Simulation summary

* monoclinic C₂N₃Ti₈ (C2/m), (110) surface, 10.2 Å thick film: GGA-PBEsol WF 3.4 eV
* Mn3Cu4Ge2 (P-62m), (10-10) surface, 17.9 Å film: HSE WF 4.2 eV